DFT results

compound  space group  system  theory  remark  ΔE_sub [eV]
AgC4N3  Ima2  Au substituting for Ag, 1 in 6  r2SCAN+D3(BJ)-ATM  doubtful: the cell isn't fully relaxed  0.6
Hf2NbMo3  R-3m  W substituting for Hf, 1 in 8  TM  doubtful: it includes the strain energy of another functional's geometry  1.3
BaCoGa6  P4/mmm  Ni substituting for Co, 1 in 4  r2SCAN+rVV10  -  -0.9
AgZn3InS5  P1, triclinic  Sb incorporated on the S sublattice (Sb_S) (site 2 of 10), 1 in 20  PET-OMat-S (machine-learned potential)  -  2.6
InGa3Al2As6  P1, triclinic  Si incorporated on the As sublattice (Si_As) (site 6 of 6), 1 in 12  PBEsol  -  1.8
Pd2CuAl4  P4/mmm  Sn substituting for Al, 1 in 16  r2SCAN  -  1.0
Cd3HgSeTe3  P3m1  P substituting for Te (next to 4 Cd), 1 in 12  r2SCAN  -  1.6
Ba4PBiO  I4mm  Se substituting for Bi, 1 in 5  r2SCAN  -  -0.9
Li2Sn2Se3  P-1, triclinic  Mg incorporated on the Li sublattice (Mg_Li), 1 in 10  r2SCAN  doubtful: the cells may differ in a second way, such as a distortion that only some of them made, so their differences needn't come from the stated change  0.7
Mg4LaZn8  C2/m, monoclinic  Mn incorporated on the Mg sublattice (Mn_Mg), 1 in 8  PBEsol  -  0.9
Pt3In4  R-3m, rhombohedral  Cd incorporated on the In sublattice (Cd_In) (7-fold site), 1 in 16  PBEsol  -  0.4
Li2ZnGeSe4  Pc, monoclinic  Pb incorporated on the Li sublattice (Pb_Li) (site 1 of 2), 1 in 8  PBEsol  -  2.4
Ba3Sc2ZrO9  P-3m1  Ti substituting for Sc, 1 in 4  BEEF-vdW  doubtful: it includes the strain energy of another functional's geometry  -1.5
Ca3Ag8  Im-3m, cubic  Pd incorporated on the Ag sublattice (Pd_Ag) (6-fold site), 1 in 32  mBEEF  -  -0.4
LaCoBN  P4/nmm, tetragonal  C incorporated on the B sublattice (C_B), 1 in 8  mBEEF  doubtful: it includes the strain energy of another functional's geometry  1.1
MgV2P2O10  C2/m, monoclinic  Fe incorporated on the vanadium sublattice (Fe_V), 1 in 6  r2SCAN  doubtful: two programs disagree under PBEsol  4.4
Pd2In3  P-3m1, trigonal  Fe incorporated on the Pd sublattice (Fe_Pd), 1 in 12  r2SCAN+rVV10  -  1.9
Sr3Sn2O7  Cmcm, orthorhombic  Ag incorporated on the Sr sublattice (Ag_Sr) (8-fold site), 1 in 6  r2SCAN+rVV10  -  7.5
Y2Au3Zn4Al  P-4m2, tetragonal  Ag incorporated on the Zn sublattice (Ag_Zn) (site 3 of 3), 1 in 16  PET-OMat-S (machine-learned potential)  -  0.5
zinc-blende MgTe  -  P incorporated on the Te sublattice (P_Te), 1 in 16  PET-OMat-S (machine-learned potential)  -  1.2
GaB2P3  Cm, monoclinic  As incorporated on the P sublattice (As_P) (site 2 of 6), 1 in 12  PET-MAD-S 1.6 (machine-learned potential)  -  0.6
Cd2ZnTe3  P1, triclinic  Se incorporated on the Te sublattice (Se_Te) (site 6 of 6), 1 in 12  r2SCAN+SOC  doubtful: it includes the strain energy of another functional's geometry  -0.4
Sc4AsSe3  I4/mmm  P substituting for As, 1 in 4  PET-MAD-S 1.6 (machine-learned potential)  -  -0.2
kesterite-type Cu2ZnSnSe4  -  Ge incorporated on the Sn sublattice (Ge_Sn), 1 in 4  r2SCAN  -  0.3